{"formula": "Li6S2HI", "sg": "C2, #5", "case": "+1.5% biaxial strain in the (001) plane", "xc": "DFT-PBEsol", "theoretical min. direct gap [eV]": 3.614}